Calculated properties

Crystal; Space group; Case; Functional; Remark; Result
ordered Cd0.5Zn0.5Te; P3m1; +1% biaxial strain in the (0001) plane; PBE; without LO-TO splitting; highest optical phonon frequency at Γ 163 1/cm
ordered SnPtS3.5Se0.5; P3m1; -; LDA; -; atomic volume 19.4 Å^3/atom
SnZrO3; Pm-3m; on the lattice of PbZrO3; HSE06@PBE; -; computed band gap E_g 2.72 eV
BPO4; I222; -; HSE06@PBE; -; computed smallest valence-to-conduction band gap at the same k-point 8.280 eV
AgCuAl4; Cmmm; -; PET-OMat-S (machine-learned potential); -; formation energy from the elements 0.08 eV atom⁻¹
WTiO4; P21/c; +2% uniaxial strain along [100]; PBE; -; "longest Ti–neighbour distance in the first coordination sphere 2.053 angstrom; strain averaged over the two transverse directions -0.678 %"
Rb4SeS4; P-43m; +3% shear strain between [110] and [001]; PBE; -; "average nearest-neighbor distance 2.833 angstrom; minimum first-shell coordination distance d_min of Se 2.420 angstrom; longest Se–neighbour distance in the first coordination sphere 2.445 angstrom"
Co4FePt3; I4/mmm; +1% biaxial strain in the (001) plane; PBEsol; -; magnetic moment 1.36 μB per atom